Simulation summary

[r2SCAN] MnS2 (Pnnm), (010) surface, ending in S over Mn: surface energy = 0.34 J/m²
[DD-RSH-CAM] β-Y₂Si₂O₇ (C2/m), P replacing Si: transition level above valence band (+1/-1) = 7.11 eV, transition level below conduction band (+1/-1) = 1.52 eV